Computed values

- Ni3Sr2 [Immm, #71]: PBEsol calculated E_gap 0.00 eV
- Mn2GdSi2 [I4/mmm, #139], (100) surface, 3.9 Å film: HSE03 workfunction 4.02 eV
- Sn3NiRu2Sc3, (10-10)-oriented film, about 13 Å thick (on the ordered crystal's own axes): PBEsol lattice constant a 3.373 Å, b-axis length 7.393 Å, mean nearest-neighbor separation 2.652 Å, distance between the outermost atomic planes 11.17 Å
- ordered Cd0.8Zn0.2Te [I-4, #82]: Stillinger-Weber (force field) elastic stiffness coefficient c44 23.66 GPa, VRH Poisson's ratio 0.303, longitudinal acoustic velocity (polycrystalline average) 3.503 km s⁻¹, S-wave velocity of the polycrystalline material 1.861 km s⁻¹, elastic Debye temperature θD 193.4 K
- TiAuAl [I4mm], (100) surface, 8.8 Å film: r²SCAN surface energy 1.82 J/m²
- ZrTl4Te4 [C2/m, #12]: PBEsol calculated ε(lowest unoccupied) − ε(highest occupied) 0.199 eV, calculated largest energy gap near the Fermi level 0.352 eV
- Ni3Pt [R-3m, #166]: LDA mean density of states in a window of roughly ±0.2 eV centred on EF 1.711 states/eV per atom, average Fermi velocity 2.570 10⁵ m/s, spin polarisation of the electronic states near the Fermi level -76.95 %, maximum local spin moment 0.690 μ_B
- In8N7As [Pm, #6], neutral missing indium atom (V(In)) (site 8 of 8), 32-atom cell: HSE06 mean density of states in a window of roughly ±0.4 eV centred on EF 0.082 states/eV per atom
- Fe3MnHf4 [P4/mmm, #123], (110) surface, 4.4 Å film: PBEsol mean nearest-neighbor separation 2.503 Å, extent of the slab's atomic coordinates along the surface normal 2.346 Å, shortest nearest-neighbor distance 2.492 Å
- Cu3P2O8 [R3, #146], antimony dopant on a phosphorus site (Sb(P)) (site 2 of 2), 1 in 4: r2SCAN-L (remark: not the ground state; doubtful: the moment doesn't fit the electron count, so bands are partly filled on this k-mesh) calculated largest energy gap near the Fermi level 1.907 eV, calculated ε(lowest unoccupied) − ε(highest occupied) 0.000 eV
- ZnCa4Ba [P4/mmm, #123], (110) surface, 8.1 Å film: HSE06 workfunction 2.67 eV
- ordered Hf0.5Ti1.5CrSi2 [Amm2, #38]: HSE06 mean density of states in a window of roughly ±0.4 eV centred on EF 0.318 states/eV per atom
- AuY2Mg [P4/mmm, #123], (110) surface, 5.2 Å film: HSE06 (remark: doubtful: it includes the strain energy of another functional's geometry) surface energy 1.06 J/m²
- La3GeS2 [Immm], (001) surface, 18.8 Å film: rMS-RPBEl mean density of states in a window of roughly ±0.2 eV centred on EF 0.355 states/eV per atom
- PtHf2Se3Te3, neutral missing tellurium atom (V(Te)) (site 1 of 3) in a sheet, 27-atom cell: HSE06 calculated largest energy gap near the Fermi level 1.169 eV, calculated ε(lowest unoccupied) − ε(highest occupied) 1.169 eV
- LN-type TiZnO3, lead dopant on a zinc site (Pb(Zn)), 1 in 8: r²SCAN ΔE_sub 2.23 eV
- ordered ZnS0.2Se0.4Te0.4 [I-4m2, #119]: PBEsol incompressibility 61 GPa
- RhIr3Nb4 [Pmmm, #47], neutral boron interstitial defect (B(i)), 32-atom cell: HSE06 mean density of states in a window of roughly ±0.4 eV centred on EF 0.599 states/eV per atom
- 3C-SiC [F-43m], V substituting for Si, 3.7% V: r²SCAN net magnetic moment of the simulation cell (spin only) 1 μ_B, maximum local spin moment 0.831 μ_B
- ZrLu2O5, (001)-oriented film, about 11 Å thick (on the ordered crystal's own axes), with La for the outermost Lu: HSE06 calculated Eg^dir 3.050 eV
- Pd6CrMg [P4/mmm, #123], neutral missing palladium atom (V(Pd)) (next to 4 Cr and 8 Pd), 32-atom cell, from the pure elements: PET-OMat-S (machine-learned potential) E_form 1.41 eV
- ordered WS0.5Te1.5 [P-3m1, #164], niobium dopant on a tungsten site (Nb(W)) (next to 6 Te), 25% Nb: PBEsol+DMFT largest lasting magnetic moment of any d shell in the paramagnetic regime 0.293 μ_B, maximum short-time (τ = 0) d-shell moment 1.757 μ_B
- Al4CuAg [P3m1, #156]: PBEsol incompressibility 99 GPa
- RhCu2 [P-3m1], Ag substituting for Rh, 1 in 9: HSE06 mean density of states in a window of roughly ±0.4 eV centred on EF 0.395 states/eV per atom